We ran r2SCAN+SOC on BaF$_{6}$Si in R$\bar{3}$m (+3% uniaxial strain along [0001], other dimensions held) and found that its E$_{strained}$ − E$_{unstrained}$ is 4.364 meV per atom and its uniaxial stress (tension positive) is 3.329 GPa. When hexagonal Sb$_{2}$Te (+1.5% biaxial strain in the (10-10) plane, other dimensions held) is calculated with HSE06+D3(BJ), the E$_{strained}$ − E$_{unstrained}$ is 4.510 meV per atom and the average of the two in-plane principal stresses (tension taken as positive) is 1.576 GPa. We ran PBEsol on Ca$_{4}$ClIN$_{2}$ in P$\bar{6}$m2 (-1% uniaxial strain along [11-20]) and found that its E$_{strained}$ − E$_{unstrained}$ is 0.726 meV per atom and its uniaxial stress (tension positive) is -1.159 GPa. We ran MACE-MPA-0 (machine-learned potential) on Ag$_{2}$GeHgS$_{2}$Te$_{2}$ in C2 (-4.5% uniaxial strain along [010], other dimensions held) and found that its E$_{strained}$ − E$_{unstrained}$ is 7.770 meV per atom and its uniaxial stress (tension positive) is -1.959 GPa. We ran PBEsol on zinc-blende AlSb (-1% uniaxial strain along [111]) and found that its E$_{strained}$ − E$_{unstrained}$ is 0.851 meV per atom and its uniaxial stress (tension positive) is -0.900 GPa. We ran PET-OMat-S (machine-learned potential) on S$_{3}$Te$_{2}$Zn$_{5}$ in C2 (+3% uniaxial strain along [010]) and found that its E$_{strained}$ − E$_{unstrained}$ is 3.266 meV per atom and its uniaxial stress (tension positive) is 1.513 GPa. When 3R-S$_{2}$W (+2.4% uniaxial strain along [11-20]) is calculated with rev-vdW-DF2, the E$_{strained}$ − E$_{unstrained}$ is 6.552 meV per atom and the uniaxial stress (tension positive) is 4.944 GPa. When LiScSn$_{2}$O$_{6}$ (lithium scandium tin oxide) in R3 (+2.4% uniaxial strain along [0001]) is calculated with r2SCAN+rVV10, the E$_{strained}$ − E$_{unstrained}$ is 3.976 meV per atom and the uniaxial stress (tension positive) is 4.711 GPa. We ran LDA on Mg2Hg2Se3Te in P3m1 (+1% biaxial strain in the (0001) plane) and found that its E$_{strained}$ − E$_{unstrained}$ is 1.434 meV per atom and its average of the two in-plane principal stresses (tension taken as positive) is 0.794 GPa. We ran PET-OMat-S (machine-learned potential) on Mg$_{5}$ZnO$_{6}$ (magnesium zinc oxide) in R32 (-0.5% biaxial strain in the (0001) plane) and found that its E$_{strained}$ − E$_{unstrained}$ is 0.435 meV per atom and its average of the two in-plane principal stresses (tension taken as positive) is -1.226 GPa. When Ge$_{3}$Si in Pmma (-1.5% biaxial strain in the (010) plane) is calculated with PET-MAD-S 1.6 (machine-learned potential), the E$_{strained}$ − E$_{unstrained}$ is 4.565 meV per atom and the average of the two in-plane principal stresses (tension taken as positive) is -2.275 GPa. When 2H-CuO$_{2}$Sc in P6$_{3}$/mmc (+2% uniaxial strain along [0001], other dimensions held) is calculated with r2SCAN (remark: doubtful: two programs disagree under PBEsol), the E$_{strained}$ − E$_{unstrained}$ is 6.052 meV per atom. We ran MS-PBEl on Na$_{3}$Ag$_{2}$AuF$_{6}$ (sodium silver gold fluoride) in C2/m (+1.6% biaxial strain in the (001) plane, other dimensions held) and found that its E$_{strained}$ − E$_{unstrained}$ is 0.725 meV per atom and its average of the two in-plane principal stresses (tension taken as positive) is 0.750 GPa. We ran r2SCAN+D3(BJ)+SOC on Cu2ScAlSe4 in I-42m, #121 (+0.5% isotropic strain within the (001) plane) and found that its E$_{strained}$ − E$_{unstrained}$ is 0.250 meV per atom and its average of the two in-plane principal stresses (tension taken as positive) is 0.355 GPa. When MnAu2Ga in Fm-3m (+1.2% uniaxial strain along [110]) is calculated with PBEsol (remark: doubtful: a reported test of magnetic order or of stability may not show what is said of it), the E$_{strained}$ − E$_{unstrained}$ is -0.103 meV per atom. We ran Vashishta (force field) on WZ InP (-1.6% uniaxial strain along [11-20]) and found that its E$_{strained}$ − E$_{unstrained}$ is 1.688 meV per atom and its uniaxial stress (tension positive) is -1.298 GPa.